1. a-InGaZnO$_{4}$ (cooling rate 270 K/ps), Zn atom (neighbours O at 1.92, 1.97 and 2.02 Å; nearest metal Zn at 2.79 Å; 2.13 Å from the defect) at an O vacancy (charge +1; the missing O was bonded to 1 In, 1 Ga and 2 Zn; nearest metals Ga at 1.8 Å, Zn at 2.1 Å, In at 2.3 Å, Zn at 2.7 Å and Ga at 3.5 Å): LAK on r2SCAN geometries (remark: a learned potential made the glass; it may ionize in a larger cell; this form is never the stable one in HSE06) net s spin on the atom (in its PAW sphere) 0.029 electrons, net p spin on the atom (in its PAW sphere) 0.032 electrons, net d spin on the atom (in its PAW sphere) 0.007 electrons